transition-state theory on rev-vdW-DF2//r2SCAN+rVV10 predicts that the reaction HfCl4 → HfCl3* + Cl* at a full inhibitor layer of benzenethiol (bound by PhSH → C6H5* + S* + ½ H2; 2.0 per nm²), less one molecule per cell, on clean (110) facet of W (1.48 nm² slab cell, gas phase at 10 Pa) (remark: not checked against measurements; the product can fall back, so it assumes a further step that takes 1 s; with estimated vibrations) has a lg(r$_{net}$ / s⁻¹) per site, competing pathways excluded, T = 150 °C of 3.5, a lg(r$_{net}$ / s⁻¹) per site, competing pathways excluded, T = 250 °C of 3.0 and a lg(r$_{net}$ / s⁻¹) per site, competing pathways excluded, T = 350 °C of 2.6.
r2SCAN+rVV10 gives dicarbonyl(methylcyclopentadienyl)(nitrosyl)molybdenum adsorbed on clean (111) facet of Cu (0.88 nm² supercell) a d$_{min}$(C_molecule–Cu_surface) of 1.95 Å, a d$_{min}$(Mo_molecule–Cu_surface) of 2.84 Å, a maximum fractional increase in the molecule's Mo-C bond length upon adsorption of 8 % and a net Bader charge on the adsorbed molecule of -0.22 e.